First-principles data

Within PET-MAD corrected by r2SCAN, by classical dynamics at 300 K, TiScB$_4$ (P6/mmm) (temperature: 1600) is found to have an α$_L$(300 K) from MD with a DFT-corrected MLIP of 8.6 ×10⁻⁶ K⁻¹.